Simulation summary

r2SCAN predicts that a Ga atom (bonded to 4 O; 3.42 Å from the defect) at an O vacancy holding two H (charge +2; as one H on metal and a hydroxyl; the missing O was bonded to 2 In and 2 Ga; nearest metals Ga at 1.8 Å, In at 2.4 Å, Ga at 2.4 Å, In at 2.4 Å and Ga at 3.4 Å) in amorphous In-Ga oxide (In:Ga = 3:1) (remark: such values missed their lab check; a learned potential made the glass) has a ⁷¹Ga quadrupolar coupling constant C_Q of -10.3 MHz and a quadrupolar asymmetry of 0.67. r2SCAN gives a Zn atom (bonded to 4 O; 3.70 Å from the defect) at an O vacancy (charge 0; the missing O was bonded to 1 Ga and 3 Zn; nearest metals Ga at 1.4 Å, Zn at 1.7 Å, Zn at 1.7 Å, Zn at 2.3 Å and Zn at 3.3 Å) in In-Ga-Zn oxide (amorphous, 1:1:2 metal atomic ratio) (remark: such values missed their lab check; a learned potential made the glass; the sign means little, as η is near 1) a C_Q (e²qQ/h) of ⁶⁷Zn of 11.0 MHz and a quadrupolar asymmetry of 0.95. r2SCAN+rVV10 predicts that an F atom (in F5Mo; bonded to Mo, and to W of the surface; one of 2 alike) of reacted MoF6 (split into F5Mo (on O and W) and F (on W)) on W(110)-(2×1) with 0.5 ML of O in threefold hollow sites (areal coverage of 0.88 per square nanometer) (remark: other products may be lower) has a d_F-Mo of 2.04 angstrom, a d(F–W_surf) of 2.16 angstrom and a height h above the top non-H atom of the adsorbate-free slab of 1.0 angstrom. optB88-vdW//rev-vdW-DF2 gives CH2 adsorbed on the Co/Si-terminated CoSi2(110) surface (remark: the same calculation in rev-vdW-DF2 missed its lab check) a formation energy referenced to gas-phase CH4 and H2 of 0.35 eV. one-shot HSE06 on r2SCAN+rVV10 orbitals and geometries predicts that a freestanding Hf0.5Zr0.5O2 membrane with (011) faces and 8 cation layers, derived from the polar oIII polymorph (Pca2_1) (polar axis along c, alternating Hf and Zr planes, 5 H2O adsorbed per 37 Å² surface cell on each side) (remark: not checked against measurements; the bare film is only metastable; some molecules are loosely bound and turn easily; sensitive to the arrangement of H) has an ionization energy shift with respect to the bare film (referenced to the bulk band edge, average of both faces) of 0.25 eV. r2SCAN+rVV10 predicts that La/Nb-codoped HfO2 in the antipolar Pbca phase, 6.25 cation% La and 6.25 cation% Nb (epitaxial constraint: polar phase (001), biaxial strain 0%, orientation of lowest energy for this phase, 1 SQS, Hf28La2Nb2O64) (remark: not checked against measurements) has a ΔE relative to the polar Pca2_1 film of -15.5 meV per formula unit. harmonic transition-state theory on r2SCAN+rVV10//rev-vdW-DF2 predicts that the reaction Ru(acac)2(CO)2* + H* → Ru(acac)(CO)2* + Hacac* on Ru(0001) (Hacac: acetylacetone (enol), acac: acetylacetonate) (remark: the same calculation in rev-vdW-DF2 missed its lab check on barriers; a lower path, on which other bonds change too, may exist; an H atom lies under the surface at this top, so a lower path may exist; only an estimate, as no saddle converged) has a log10 of the forward rate constant in s⁻¹ at 200 °C, per site at unit coverages of 0.1, a log10 of the forward rate constant in s⁻¹ at 300 °C, per site at unit coverages of 2.6 and a log10 of the forward rate constant in s⁻¹ at 400 °C, per site at unit coverages of 4.4. ωB97X-D3(BJ) gives the post-reaction complex for the gas-phase ligand metathesis InH(CH3)2 + AlH3 → InH2(CH3) + AlH2(CH3) (in the singlet electronic state) a Mayer bond order (MBO) of the additional H–Al bond linking the reactants of 0.56 and a Hirshfeld partial charge summed over the first reactant's atoms of 0.05 e. rev-vdW-DF2 gives Rh(C2H4)2(acac) adsorbed on Rh(111) precovered with 6.4 CH3 per nm² (1.57 nm² cell, acac: acetylacetonate) a net Bader charge of the adsorbate of 0.01 e, a work function shift upon adsorption of -0.15 eV and a wavenumber of the stiffest harmonic adsorbate mode of 3108 cm-1. r2SCAN with a full core hole predicts that an O atom (neighbours Ga at 1.87 Å (which has 4 O), Zn at 1.99 Å (4 O), Zn at 2.02 Å (4 O), Zn at 2.26 Å (3 O); 3.45 Å from the defect) at an O vacancy (charge 0; the missing O was bonded to 4 Zn; nearest metals Zn at 1.6 Å, Zn at 1.8 Å, Zn at 1.8 Å, Zn at 2.9 Å and Zn at 3.1 Å) in In-Ga-Zn oxide (amorphous, 1:3:6 metal atomic ratio) (1 eV line broadening, absolute energy scale set by the measured peak of ZnO) (remark: not checked against measurements; a learned potential made the glass) has an O K-edge XANES peak cross-section (only peak) of 1.21 Mb. r2SCAN+rVV10 gives a gain peak (mostly the O-H stretch of weakly hydrogen-bonded OH bonded to Si) in the infrared difference spectrum (after less before, reacting groups only, field normal to the surface, 20 cm-1 line width) of the step O-Mo(NMe2)3* → O-MoH(NMe2)2* + MeN=CH2 (earlier: Mo(NMe2)4 binds at O-H and loses NMe2 as HNMe2) on α-cristobalite SiO2(101) with 4.9 single silanols per nm² (1.6 nm² cell) (remark: such values missed their lab check in r2SCAN+rVV10; the product may have lower forms) a harmonic frequency of 3269 cm-1. r2SCAN+rVV10 predicts that the reaction Si-O + HCl → Si-Cl + H-O of one molecule with one Si-O bond in amorphous Si4O5N2 network (post-reaction configuration for one bond chosen for a low-lying saddle point, originally 1.63 Å long, with target Si attached to 3 O and 1 N and departing O to 2 Si at 131° relative to the bond) (remark: a learned potential made the glass; the attacked bond doesn't fully break) has an internuclear distance r between the attacked silicon and the leaving oxygen of 1.80 angstrom, a distance between the attacked Si and the Cl of the molecule of 2.29 angstrom, a separation between the incoming molecule's Cl and the transferred H of 2.24 angstrom and an O(leaving)–H(transferred) distance of 0.98 angstrom.